DFT results

| Crystal | Symmetry | Theory | Volume [Å3/atom] |
|---|---|---|---|
| Ti$_2$NbH (titanium niobium hydride) | I$\bar{4}$m2, #119 | DFT-r2SCAN | 13.6 |
| SrMgH$_4$ (strontium magnesium hydride) | Cmc2$_1$, #36 | DFT-HSE06 | 12.4 |